Computed values

ordered TiS0.5Se1.5 in P-3m1, No. 164, ordered P-3m1 structure with 12% unlike-atom pairs | PET-OMAD-S (machine-learned potential) (remark: doubtful: it includes the strain energy of another functional's geometry) | total-energy difference E − E(ordered P3m1): -0.038 meV/atom